B6NP5 [No. 25], (001) plane strained biaxially by -3%; r2SCAN; E_onset (α = 10 μm⁻¹) 3.727 eV; reflectance at 589 nm 26.32 %; real part of the complex refractive index at 589 nm 3.107; Im(ñ) at 589 nm 0.014; real part of the complex refractive index at 193 nm 4.250; Im(ñ) at 193 nm 2.550
SrCuSF [No. 129], -3.6% uniaxial deformation along [001], cell otherwise fixed; M08-SO; E_onset (α = 10 μm⁻¹) 6.105 eV; reflectance at 589 nm 11.23 %; real part of the complex refractive index at 589 nm 2.008; Im(ñ) at 589 nm 0.000; real part of the complex refractive index at 193 nm 2.623; Im(ñ) at 193 nm 0.278
ordered Ga0.4Al0.6P [No. 8], uniaxial strain ∥ [100]: +0.75%; HSE06; E_onset (α = 10 μm⁻¹) 3.813 eV; reflectance at 589 nm 25.04 %; real part of the complex refractive index at 589 nm 3.003; Im(ñ) at 589 nm 0.000; real part of the complex refractive index at 193 nm 2.260; Im(ñ) at 193 nm 3.097
TaVP2O10 [No. 99], at 6 GPa; PBEsol; E_onset (α = 10 μm⁻¹) 2.178 eV; reflectance at 589 nm 22.00 %; real part of the complex refractive index at 589 nm 2.699; Im(ñ) at 589 nm 0.398; real part of the complex refractive index at 193 nm 1.550; Im(ñ) at 193 nm 1.133
Bi2GeN2O2 [P-3m1]; HSEsol; E_onset (α = 10 μm⁻¹) 2.814 eV; reflectance at 589 nm 25.46 %; real part of the complex refractive index at 589 nm 3.033; Im(ñ) at 589 nm 0.109; real part of the complex refractive index at 193 nm 1.933; Im(ñ) at 193 nm 1.867
Fr2NaLiSe2 [P-4m2], +3% uniaxial strain along [100], other dimensions held; r2SCAN; E_onset (α = 10 μm⁻¹) 3.474 eV; reflectance at 589 nm 14.67 %; real part of the complex refractive index at 589 nm 2.242; Im(ñ) at 589 nm 0.000; real part of the complex refractive index at 193 nm 1.592; Im(ñ) at 193 nm 1.226
Cu2CdSiS4 [No. 121]; HSE06; E_onset (α = 10 μm⁻¹) 3.732 eV; reflectance at 589 nm 18.58 %; real part of the complex refractive index at 589 nm 2.515; Im(ñ) at 589 nm 0.000; real part of the complex refractive index at 193 nm 2.414; Im(ñ) at 193 nm 1.529
SrGeP2O8 [C2/m], +2.4% biaxial strain in the (001) plane, other dimensions held; HSE06; E_onset (α = 10 μm⁻¹) 7.127 eV; reflectance at 589 nm 5.755 %; real part of the complex refractive index at 589 nm 1.631; Im(ñ) at 589 nm 0.000; real part of the complex refractive index at 193 nm 1.839; Im(ñ) at 193 nm 0.006
CO2 [No. 166], at 1 GPa; r2SCAN+D3(BJ); E_onset (α = 10 μm⁻¹) 8.402 eV; reflectance at 589 nm 5.176 %; real part of the complex refractive index at 589 nm 1.589; Im(ñ) at 589 nm 0.000; real part of the complex refractive index at 193 nm 1.829; Im(ñ) at 193 nm 0.000 [lab value: CO2 (solid, Pa-3) at ambient pressure: refractive index = 1.41 (at 589 nm)]
YLuH2O2S2 [No. 6]; HSE06; E_onset (α = 10 μm⁻¹) 4.721 eV; reflectance at 589 nm 13.85 %; real part of the complex refractive index at 589 nm 2.186; Im(ñ) at 589 nm 0.000; real part of the complex refractive index at 193 nm 2.700; Im(ñ) at 193 nm 1.237
V2MoO8 [Cmm2]; v2-sregTM; E_onset (α = 10 μm⁻¹) 2.430 eV; reflectance at 589 nm 26.17 %; real part of the complex refractive index at 589 nm 3.076; Im(ñ) at 589 nm 0.223; real part of the complex refractive index at 193 nm 1.878; Im(ñ) at 193 nm 1.502
PbSrAsBr [R3m], on the lattice of PbSrPBr; r2SCAN+rVV10; E_onset (α = 10 μm⁻¹) 2.394 eV; reflectance at 589 nm 29.55 %; real part of the complex refractive index at 589 nm 3.377; Im(ñ) at 589 nm 0.128; real part of the complex refractive index at 193 nm 1.004; Im(ñ) at 193 nm 1.912